Calculations on SrCaAg2Br6 [R3] with r2SCAN+rVV10 shifted to the HSE06 gap yield a n(E ⊥ c) at 589 nm of 1.93 and a refractive index at 589 nm for light polarized along c of 1.94.

Calculations on NpPuO4 [R-3m] with r2SCAN shifted to the HSE06 gap yield a n(E ⊥ c) at 589 nm of 2.60 and a refractive index at 589 nm for light polarized along c of 2.36.

With r2SCAN+U shifted to the HSE06 gap, we obtain for ZnMnO2 [I-42d] a n(E ⊥ c) at 589 nm of 2.18 and a refractive index at 589 nm for light polarized along c of 2.15.

Calculations on ReH7C2O5 [P-1] with r2SCAN+rVV10 shifted to the HSE06 gap yield a refractive index at 589 nm in a direction 40° from the b axis of 1.76, a 589 nm refractive index along an indicatrix axis inclined at 48° to a of 1.92 and an index of refraction at 589 nm for light polarized 32° from the c-axis of 1.99.

With r2SCAN shifted to the HSE06 gap, we obtain for CaCm2H8 [Immm] a refractive index at 589 nm for light polarized along a of 3.28, an index of refraction for b-polarized light (589 nm) of 3.20 and a refractive index at 589 nm for light polarized along c of 2.90.

Calculations on (NH4)2Pd(C2O4)2·2H2O [P2_1/c] with r2SCAN+rVV10 shifted to the HSE06 gap yield a 589 nm refractive index along an indicatrix axis inclined at 21° to a of 1.50, an index of refraction for b-polarized light (589 nm) of 1.65 and an index of refraction at 589 nm for light polarized 39° from the c-axis of 1.88.

Calculations on CuPtTeO6 [C2/c] with r2SCAN shifted to the HSE06 gap yield an index of refraction at 589 nm for light polarized 21° from the c-axis of 2.34, a 589 nm refractive index along an indicatrix axis inclined at 27° to a of 2.49 and an index of refraction for b-polarized light (589 nm) of 2.56.

Calculations on CoV3O8 [P1] with r2SCAN+U shifted to the HSE06 gap yield an index of refraction at 589 nm for light polarized 42° from the c-axis of 2.03, a 589 nm refractive index along an indicatrix axis inclined at 42° to a of 2.07 and a refractive index at 589 nm in a direction 7° from the b axis of 2.10.

Calculations on HfTa(PO4)3 [R3c] with r2SCAN shifted to the HSE06 gap yield a n(E ⊥ c) at 589 nm of 1.71 and a refractive index at 589 nm for light polarized along c of 1.70.

Calculations on Ba2UO5 [C2/c] with r2SCAN shifted to the HSE06 gap with spin–orbit coupling yield a refractive index at 589 nm for light polarized along c of 1.93, an index of refraction for b-polarized light (589 nm) of 1.98 and a refractive index at 589 nm normal to the bc plane of 2.01.

With r2SCAN shifted to the HSE06 gap, we obtain for KDyMo2O8 [Pbcn] a refractive index at 589 nm for light polarized along a of 2.00, an index of refraction for b-polarized light (589 nm) of 2.00 and a refractive index at 589 nm for light polarized along c of 1.98.

With r2SCAN shifted to the HSE06 gap, we obtain for Li2S5O16 [C2/c] a refractive index at 589 nm normal to the bc plane of 1.59, an index of refraction for b-polarized light (589 nm) of 1.60 and a refractive index at 589 nm for light polarized along c of 1.60.